We ran PBE+SOC on hcp Y (P63/mmc) and found that its electronic density of states near the Fermi level (within about 0.2 eV) is 1.948 states/eV per atom and its average Fermi velocity is 2.586 10⁵ m/s.
We ran PBEsol on TiCu (Amm2) (-2% uniaxial strain along [100]) and found that its electronic density of states near the Fermi level (within about 0.2 eV) is 1.034 states/eV per atom.
When LaYNi2O6 (P4/mmm) is calculated with TPSS, the electronic density of states near the Fermi level (within about 0.2 eV) is 0.230 states/eV per atom.
When NbVN2 (P4/mmm) is calculated with PBE, the electronic density of states near the Fermi level (within about 0.2 eV) is 0.715 states/eV per atom and the average Fermi velocity is 4.796 10⁵ m/s.
When Co6Cd2CN (P4/mmm) is calculated with PW91, the electronic density of states near the Fermi level (within about 0.2 eV) is 1.026 states/eV per atom, the spin polarization near the Fermi level is -41.73 % and the max. atomic spin moment ms is 1.111 μ_B.
We ran revPBE on a 2D form of VTe2 (vanadium ditelluride) and found that its electronic density of states near the Fermi level (within about 0.2 eV) is 0.551 states/eV per atom, its spin polarization near the Fermi level is -4.89 % and its max. atomic spin moment ms is 1.111 μ_B.
When Ag3In3SnSb (Pmm2) is calculated with PBEsol (remark: doubtful: the k-mesh, or the interpolation on it, may be too coarse), the electronic density of states near the Fermi level (within about 0.2 eV) is 0.370 states/eV per atom.
When FeAuSi2 (Pmn21) is calculated with PBE, the electronic density of states near the Fermi level (within about 0.2 eV) is 0.248 states/eV per atom, the spin polarization near the Fermi level is 41.41 % and the max. atomic spin moment ms is 1.091 μ_B.
We ran SCAN on rock salt niobium nitride and found that its electronic density of states near the Fermi level (within about 0.2 eV) is 0.462 states/eV per atom and its average Fermi velocity is 8.764 10⁵ m/s.
We ran PBEsol+SOC on γ-titanium aluminide (P4/mmm) and found that its electronic density of states near the Fermi level (within about 0.2 eV) is 0.937 states/eV per atom and its average Fermi velocity is 3.583 10⁵ m/s.
We ran r²SCAN on L12 NbZn3 and found that its electronic density of states near the Fermi level (within about 0.2 eV) is 0.329 states/eV per atom and its average Fermi velocity is 5.715 10⁵ m/s.
We ran r²SCAN on WGeSi (Cmmm) and found that its electronic density of states near the Fermi level (within about 0.2 eV) is 0.142 states/eV per atom.
We ran PBE on Lu2SiGe (Pmn2_1) (in the Ce2SiGe lattice) and found that its electronic density of states near the Fermi level (within about 0.2 eV) is 0.442 states/eV per atom.
We ran PBE on full-Heusler MnNi2Ge ([001] axis strained uniaxially by -3%) and found that its electronic density of states near the Fermi level (within about 0.2 eV) is 0.677 states/eV per atom, its average Fermi velocity is 3.914 10⁵ m/s, its spin polarization near the Fermi level is -25.97 % and its max. atomic spin moment ms is 3.257 μ_B.
We ran PBE+D3(BJ) on Bi2O2Te (bismuth oxytelluride) (R-3m) and found that its electronic density of states near the Fermi level (within about 0.2 eV) is 0.170 states/eV per atom.
When SiSI2 (C2/m) ([010] axis strained uniaxially by -1.5%) is calculated with PBE, the electronic density of states near the Fermi level (within about 0.2 eV) is 0.412 states/eV per atom.
We ran PBE on PbSnPBi (R3m) and found that its electronic density of states near the Fermi level (within about 0.2 eV) is 0.409 states/eV per atom and its average Fermi velocity is 7.027 10⁵ m/s.
We ran PBE on TiTa (P3m1) (P = 6 GPa) and found that its electronic density of states near the Fermi level (within about 0.2 eV) is 1.381 states/eV per atom.
We ran PBEsol on HfTa2MoC4 (R3m) ([1-100] axis strained uniaxially by +1.5%) and found that its electronic density of states near the Fermi level (within about 0.2 eV) is 0.322 states/eV per atom, its strain-induced change in total energy is 3.658 meV atom⁻¹ and its uniaxial stress σ (positive in tension) is 7.180 GPa.
We ran PBEsol on Ag2I3 (R-3c) and found that its electronic density of states near the Fermi level (within about 0.2 eV) is 1.008 states/eV per atom, its elastic constant C11 is 40.15 GPa, its elastic constant C12 is 39.94 GPa, its elastic constant C13 is 33.78 GPa, its elastic constant C33 is 41.46 GPa and its elastic constant C44 is -1.48 GPa.
We ran PBE on Na2Zn (I4/mcm) and found that its electronic density of states near the Fermi level (within about 0.2 eV) is 0.422 states/eV per atom.
We ran LDA on hexagonal Sb2Te (P-3m1) (remark: doubtful) and found that its electronic density of states near the Fermi level (within about 0.2 eV) is 0.087 states/eV per atom.
We ran r²SCAN on Ge (Ia-3) and found that its electronic density of states near the Fermi level (within about 0.2 eV) is 0.126 states/eV per atom.
We ran vdW-DF-C09 on BaCaPd4As4 (I4/mmm) and found that its electronic density of states near the Fermi level (within about 0.2 eV) is 0.352 states/eV per atom.
We ran PBE on Ag3Ga5 (Amm2) (in the Ag3Al5 lattice) (remark: doubtful) and found that its electronic density of states near the Fermi level (within about 0.2 eV) is 0.357 states/eV per atom.
When AlBNAs (Pmm2) is calculated with PBE+D3(BJ), the electronic density of states near the Fermi level (within about 0.2 eV) is 0.203 states/eV per atom.
We ran PBEsol on FeCoPtNi (Pmmm) ([010] axis strained uniaxially by -0.75%) and found that its electronic density of states near the Fermi level (within about 0.2 eV) is 0.730 states/eV per atom, its spin polarization near the Fermi level is -41.25 %, its max. atomic spin moment ms is 2.829 μ_B, its strain-induced change in total energy is 0.418 meV atom⁻¹ and its uniaxial stress σ (positive in tension) is -1.322 GPa.
We ran LAK on CoPt3Si4 (Pm) ((001)-plane biaxial strain: +1.5%) and found that its electronic density of states near the Fermi level (within about 0.2 eV) is 0.251 states/eV per atom.
We ran PBE on RuNiAl3 (I4mm) (at 2.5 GPa) and found that its electronic density of states near the Fermi level (within about 0.2 eV) is 0.318 states/eV per atom.
We ran r²SCAN on WMoGeSi3 (P4mm) and found that its electronic density of states near the Fermi level (within about 0.2 eV) is 0.085 states/eV per atom.
We ran PBEsol on La2CdMoO6 (R-3) (biaxially strained by -3% in the (0001) plane, cell otherwise fixed) and found that its electronic density of states near the Fermi level (within about 0.2 eV) is 0.401 states/eV per atom, its spin polarization near the Fermi level is 99.99 %, its max. atomic spin moment ms is 0.911 μ_B and its mean biaxial stress (tension positive) is -12.88 GPa.
When PdPtSi2 (Pmc2_1) is calculated with PBEsol, the electronic density of states near the Fermi level (within about 0.2 eV) is 0.254 states/eV per atom.